Computed values

Formula	Symmetry	System	measured	Method	Remark	Result
Mg3PtZn3Ge2	P-62m	-	-	DFT (PBEsol)	without LO-TO splitting	highest zone-center phonon 233 cm-1
CsLiZnS$_{2}$	#119	-	-	r2SCAN+D3(BJ)	-	formation energy -1.41 eV/atom
NbZrTa$_{2}$N$_{4}$	#25	in the HfZrTa$_{2}$N$_{4}$ lattice	-	hybrid DFT (HSE06)	-	density of states within about 0.2 eV of the Fermi level 0.267 states/eV per atom
Cd$_{2}$HgS$_{3}$	#156	-	-	Stillinger-Weber (force field)	-	volume 24.9 Å³/atom
LiAgTa2O6	R3	-	-	vdW-DF-cx	doubtful	hole mass (harmonic mean over directions) 1.911 m_e
AgPt$_{2}$Zn$_{2}$Ga$_{2}$	#166	-	-	DFT (r2SCAN)	-	density 11.48 g/cm³; mean distance to the nearest neighbour 2.556 Å; lattice constant a 4.320 Å; lattice constant c 20.63 Å; mean distance from the Ag site to its 14 nearest neighbours 2.860 Å
CoGe2	Fm-3m	-	-	DFT (r2SCAN)	doubtful	density of states within about 0.4 eV of the Fermi level 0.477 states/eV per atom
Ta2NbWRu2	Cmmm, #65	+3% strain applied along the [001] axis	-	DFT (r2SCAN)	-	lowest optical phonon at the zone centre (negative if imaginary) 98.17 cm⁻¹
Zn$_{2}$Al$_{2}$Se$_{3}$Te$_{2}$	#164	-	-	PET-OMAD-S+D3(BJ) (machine-learned potential)	-	volume 23.4 Å³/atom
MgY2HfO6	R-3	-	-	DFT (LDA)	-	volume 12.0 Å³/atom
Au$_{4}$Co$_{3}$	#139	-	-	SevenNet-l3i5 (machine-learned potential)	-	bulk modulus 180 GPa
BaVBiO$_{6}$	#149	-	-	r2SCAN+D3(BJ)	-	lowest optical phonon at the zone centre (negative if imaginary) -69.25 cm⁻¹; mean electronic relative permittivity 5.240; long-wavelength refractive index (mean over directions) 2.289
LaYAgZn	#216	-	-	hybrid DFT (HSE06)	-	volume 25.9 Å³/atom
Rb$_{2}$KIrO$_{6}$	#225	-	-	DFT (LDA)	doubtful	hole mass (harmonic mean over directions) 3.517 m_e
LiNbO$_{3}$ (LN)	#99	-	-	SCAN	-	median energy of the optical transitions 6.471 eV
Nb$_{2}$Fe$_{3}$Sn$_{2}$	#160	-	-	mBEEF	-	computed band gap 0.89 eV
BaPt$_{5}$	#191	-	-	DFT (LDA)	doubtful	density of states within about 0.2 eV of the Fermi level 0.703 states/eV per atom
LaBiO$_{4}$	#88	in the LaSbO$_{4}$ lattice	-	DFT (PBEsol)	without LO-TO splitting	highest zone-center phonon 626 cm-1
Zr2TiVN4	I4/mmm	on the lattice of Zr2TiNbN4	-	DFT (PBEsol)	-	mean distance to the nearest neighbour 2.213 Å; mean distance from the V site to its 6 nearest neighbours 2.220 Å
Zn$_{3}$PbTe$_{4}$	#215	-	-	TM	-	volume 32.2 Å³/atom
MoSi2-type Ti$_{2}$Pd	#139	-4.5% biaxial strain parallel to (100)	-	PBEsol+DMFT	-	largest lasting moment of a d shell in the paramagnet 0.122 μB; largest instantaneous moment of a d shell 1.667 μB; mass enhancement of the quasiparticles 1.171
Ba$_{2}$CrSbO$_{6}$	#225	-0.75% biaxial strain parallel to (111)	-	PET-OMat-S (machine-learned potential)	-	lowest optical phonon at the zone centre (negative if imaginary) 123.2 cm⁻¹
MgZn$_{4}$S$_{3}$Te$_{2}$	#119	-	-	DFT (PBEsol)	doubtful	static dielectric constant 9.9
Sc6GaN7	I4/mmm	-	-	DFT (PBEsol)	-	formation energy -1.77 eV/atom
ZrNiSi	#186	-	-	SOGGA	-	density of states within about 0.2 eV of the Fermi level 0.266 states/eV per atom
güggenite (MgCu$_{2}$O$_{3}$)	-	-	-	HSE03	doubtful: a missing or small moment may come from starting with too little spin, or none	density of states within about 0.4 eV of the Fermi level 0.255 states/eV per atom
cubic cadmium sulphide	#216	-1% strain applied along the [110] axis	unstrained CdS (β, zincblende, F-43m): band gap 2.5 eV	hybrid DFT (HSE06)	-	computed smallest direct gap 1.873 eV
GdLaON	P2/m	-	-	SevenNet-l3i5 (machine-learned potential)	doubtful: the cell and its end members may not have kept one structure	energy of mixing from GdLaO2 and GdLaN2 in the R-3m structure -40.60 meV/atom
Ca$_{3}$Ag$_{2}$Ga	#123	-	-	DFT (r2SCAN)	-	resistivity times mean free path, ρλ (along c) 20.50 10⁻¹⁶ Ω m²
TaCu$_{3}$	#187	-	-	optB88-vdW	doubtful: it includes the strain energy of another functional's geometry	formation energy 0.17 eV/atom
Sr3As2	P-3m1	-	-	DFT (r2SCAN)	doubtful: it relaxed to a cell whose proportions differ from the given one's by over 8%	volume 33.4 Å³/atom
SnSb$_{3}$	#166	-	-	DFT (PBEsol)	-	density of states within about 0.2 eV of the Fermi level 0.357 states/eV per atom